PBEsol predicts that In₂Al₃As₄Sb [Cm, No. 8] (remark: without LO-TO splitting) has a highest Γ-point phonon frequency of 345 cm⁻¹.

SevenNet-l3i5+D3(BJ) (machine-learned potential) gives Hf2PtSe3STe2 [Cm] (+2% biaxial strain in the (001) plane) a mean atomic volume of 24.9 Å³/atom.

HSE06 gives ScTiN [P6̄m2, No. 187] (in the ScZrN lattice) a minimum optical phonon frequency ω_min at the Γ point (imaginary modes negative) of 70.24 cm⁻¹.

SG4 gives magnesium germanium phosphide [I4̄2d, No. 122] a mean atomic volume of 21.7 Å³/atom.

r2SCAN predicts that B₄PAsSb₂ [R3m, No. 160] (remark: without LO-TO splitting) has a highest Γ-point phonon frequency of 759 cm⁻¹.

LDA gives Li2Ba2PAs [P-6m2] a formation enthalpy of -0.99 eV/atom.

HISS predicts that K₂PbSb₂ [Ibam, No. 72] has a calculated minimum direct band gap of 0.940 eV and a direction-averaged hole mass m_h (harmonic mean) of 0.460 m₀.

PBEsol gives CaAg2GaS4 [I-42m] a minimum optical phonon frequency ω_min at the Γ point (imaginary modes negative) of 14.32 cm⁻¹.